Simulation summary

According to r²SCAN+rVV10, Ge(100)-(2×1), with one H on each dimer atom, after adsorbing 3.1 HCl per nm² (1.28 nm² cell) (remark: a rebuilt layer, which a real surface needn't reach; from a provisional projection) has a mean ICOHP for H-Ge pairs where the added H binds to 1 Ge of -6.05 eV and a mean ICOBI per H–Ge bond, added H with 1 Ge neighbours of 0.91. According to r²SCAN+rVV10, Si0.5Ge0.5(100)-(2×1) bearing one H on each dimer atom, following adsorption of 2.4 HCl per square nanometre (1.23 nm² cell) (remark: a rebuilt layer, which a real surface needn't reach; from a provisional projection; one random arrangement of the alloy) has a mean ICOHP for H-Ge pairs where the added H binds to 1 Ge of -5.95 eV.